Simulation summary

| Formula | Method | Remark | Result |
|---|---|---|---|
| non-crystalline Zn24.4Sn10.7Ga7.7O57.3 | r2SCAN+rVV10 | a learned potential made the glass | mass density ρm 5.978 g cm⁻³; Young's modulus of elasticity 107 GPa; average cation coordination 4.80; average bond length 2.002 Å; formation energy E_f -1.72 eV atom⁻¹ |
| amorphous molybdenum-tungsten-silicon (57 at.% Mo, 12 at.% W and 31 at.% Si) | r²SCAN | a learned potential made the glass | mass density ρm 9.474 g cm⁻³; average coordination number 12.4; average bond length 2.792 Å; formation energy E_f -0.0284 eV atom⁻¹ |
| non-crystalline Zn28.9In8.9Sn6.7O55.6 | r2SCAN+rVV10 | a learned potential made the glass | mass density ρm 6.111 g cm⁻³; Young's modulus of elasticity 101 GPa; average cation coordination 4.76; average bond length 2.041 Å; formation energy E_f -1.65 eV atom⁻¹ |
| amorphous Co53B26Fe21 | r²SCAN | a learned potential made the glass | mass density ρm 7.918 g cm⁻³; average coordination number 12.0; average bond length 2.388 Å; formation energy E_f -0.00785 eV atom⁻¹ |
| amorphous Hf78Al22 oxide | r2SCAN+rVV10 | a learned potential made the glass | mass density ρm 8.482 g cm⁻³; Young's modulus of elasticity 162 GPa; average cation coordination 6.14; average bond length 2.061 Å; formation energy E_f -3.63 eV atom⁻¹ |
| amorphous W40Te60 oxide | r2SCAN+rVV10 | a learned potential made the glass | mass density ρm 5.992 g cm⁻³; Young's modulus of elasticity 44.5 GPa; average cation coordination 4.68; average bond length 1.929 Å; formation energy E_f -1.62 eV atom⁻¹ |
| non-crystalline Al31.5Sr7.4Ca4.8O49.5N6.7 | r2SCAN+rVV10 | a learned potential made the glass | mass density ρm 3.326 g cm⁻³; Young's modulus of elasticity 112 GPa; average cation coordination 4.80; average bond length 2.082 Å; formation energy E_f -3.01 eV atom⁻¹ |
| non-crystalline Si28.5P3Ba2O66.5 | r2SCAN+rVV10 | a learned potential made the glass | mass density ρm 2.404 g cm⁻³; Young's modulus of elasticity 56.5 GPa; average cation coordination 4.13; average bond length 1.719 Å; formation energy E_f -2.94 eV atom⁻¹ |